* BaSbTe2F in P4/nmm: r²SCAN+rVV10 ab-plane effective electron mass 0.094 mₑ, m_e* along c 11 mₑ
* F6 Fe1 Mg1 Sn1 in No. 5: r²SCAN+U mean Bader effective charge Q_B of Mg 1.79 e, mean Bader effective charge Q_B of Fe 1.59 e, mean Bader effective charge Q_B of Sn 1.70 e, mean Bader effective charge Q_B of F -0.85 e
* Pd4 Sb3 Sr2 Ti1 in No. 115: r2SCAN heat of formation -0.80 eV atom⁻¹
* Cl5 Gd4 N1 in No. 12: r²SCAN shifted to the HSE06 gap refractive index at 589 nm in a direction 11° from the b axis 2.49, n (λ = 589 nm, E at 11° to a) 2.79, refractive index at 589 nm normal to the ab plane 2.69
* C1 Ge1 Nb1 Ti1 in No. 187: r2SCAN mean Bader effective charge Q_B of Ti 1.54 e, mean Bader effective charge Q_B of Nb 1.33 e, mean Bader effective charge Q_B of Ge -0.94 e, mean Bader effective charge Q_B of C -1.93 e
* Cs3Y3PuSe8 in R-3m: r²SCAN+rVV10 maximum local spin magnetic moment μ_spin within a sphere 4.19 μB
* SrAu5Ga in I-4m2: r2SCAN unscreened plasma energy of the conduction electrons 4.63 eV, smallest eigenvalue of the unscreened plasma frequency tensor 4.49 eV, Q_LSP (−ε′/ε″) at 633 nm 0.37, solar absorptance of an opaque sample 33 %, luminous transmittance T_lum for a 10 nm thin film 26 %, bandwidth of hyperbolic dispersion 0.00 eV
* Pb2InNpCl8 in P2/m: r²SCAN+rVV10 effective density of states for holes at T = 300 K 7.5e+20 cm^-3, splitting between the top valence band and the next same-spin band 0.07 eV, energy distance to the opposite-spin VBM 0.75 eV
* Li2 P1 Rb1 in No. 59: r2SCAN heat of formation -0.65 eV atom⁻¹
* Li1 Pd6 Si4 in No. 187: r2SCAN unscreened plasma energy of the conduction electrons 3.60 eV, smallest eigenvalue of the unscreened plasma frequency tensor 3.34 eV, lowest-energy plasmon 17.50 eV, solar absorptance of an opaque sample 42 %, luminous transmittance T_lum for a 10 nm thin film 29 %, bandwidth of hyperbolic dispersion 0.00 eV
* Bi1 P3 Se2 Y6 in No. 12: r2SCAN elastic constant C46 -7.4 GPa
* Pt5 V1 in No. 65: r2SCAN heat of formation -0.39 eV atom⁻¹
* Ca4Ag2AuZn in R-3m: r2SCAN 3d-projected local density of states at the Fermi level per eV per calcium atom 0.73, 4d-projected local density of states at the Fermi level per eV per silver atom 0.036, 5d-projected local density of states at the Fermi level per eV per gold atom 0.050, 3d-projected local density of states at the Fermi level per eV per zinc atom 0.005
* Au2 Ga2 La1 Sc1 in No. 164: r2SCAN reflectivity for light of wavelength 450 nm 51 %, reflectivity for light of wavelength 550 nm 49 %, reflectivity for light of wavelength 633 nm 49 %, reflectivity for light of wavelength 650 nm 48 %
* Eu1 Ga4 in No. 139: r2SCAN mean Bader effective charge Q_B of Eu 1.31 e, mean Bader effective charge Q_B of Ga -0.33 e
* Au1 Ge3 La4 in No. 25: r2SCAN mean Bader effective charge Q_B of La 1.36 e, mean Bader effective charge Q_B of Au -1.50 e, mean Bader effective charge Q_B of Ge -1.32 e